Computed values

the reaction Al(CH3)3* → Al(CH3)2* + CH3* on Rh(111) precovered with 1.9 acac per nm², 1.57 nm² cell, acac: acetylacetonate by harmonic transition-state theory on rev-vdW-DF2 (remark: this method missed its lab check on clean surfaces' barriers; may be too fast, as any rise to the separated fragments isn't counted) → log₁₀ of the reaction probability per gas-surface collision at 300 °C, without blocking by the layer 0.0
the reaction CH3OH* → CH2OH* + H* on Ir(211) precovered with 1.6 (MeCp) per nm², 1.82 nm² cell by harmonic transition-state theory on rev-vdW-DF2 (remark: this method missed its lab check on clean surfaces' barriers; any barrier to entering the layer is left out) → log₁₀ of the reaction probability per gas-surface collision at 300 °C, without blocking by the layer -1.7
HCOOH* → COOH* + H* on Cp-precovered Ru(0001) (1.9 Cp/nm²), 1.59 nm² cell by harmonic transition-state theory on r²SCAN+rVV10//rev-vdW-DF2 (remark: the same calculation in rev-vdW-DF2 missed its lab check on clean surfaces' barriers; any barrier to entering the layer is left out) → log₁₀ of the reaction probability per gas-surface collision at 300 °C, without blocking by the layer 0.0
MoO$_2$Cl$_2$* → MoOCl$_2$* + O* on Mo(110) precovered with 7.1 CO/nm², 1.12 nm² cell by harmonic transition-state theory on RPBE//rev-vdW-DF2 (remark: may be too fast, as any rise to the separated fragments isn't counted) → log₁₀ of the reaction probability per gas-surface collision at 300 °C, without blocking by the layer 0.0